First-principles data

Within DFT (r2SCAN), CaFeRhAs₂ (I-4m2) is found to have a n(As 4p) per atom summed over filled states of 3.9 and an As 4p-band center vs. E_F (occupied states) of -4.38 eV.